{"compound": "Ru₂IrCo₃Ni₂", "space_group": "Pmmm", "system": "biaxially strained by -1.5% in the (001) plane", "method": "OFR2", "net spin moment [Bohr magnetons per atom]": 0.75}
{"compound": "BaLaFe₄O₇", "space_group": "I4̄", "method": "optB88-vdW", "net spin moment [Bohr magnetons per atom]": 1.31}